DFT results

Q: What does ωB97X-D3(BJ) give for the reactant complex of the gas-phase silylation ScCp2Cl + Si2H6 → Sc(SiH3)Cp2 + SiH3Cl (singlet state)?
A: The Sc–Cl distance (bond broken in the reaction) is 2.41 Å, the Mayer bond order of the reaction's scissile Sc–Cl bond is 0.87, the length of the Si-Si bond cleaved in the reaction is 2.33 Å, the Mayer bond order of the Si-Si bond cleaved in the reaction is 0.93, the Sc–Si distance (bond formed in the reaction) is 3.32 Å and the Mayer bond order of the Sc–Si bond formed in the reaction is 0.15.

Q: What does ωB97X-D3(BJ) give for the gas-phase insertion ScCp2Cl + SiF2 → Sc(SiClF2)Cp2?
A: The Sc–Cl bond distance (reacting bond, first reactant) is 2.37 Å, the MBO of the reacting Sc–Cl bond in reactant 1 is 1.00 and the Hirshfeld charge of Sc in the first reactant is 0.44 e.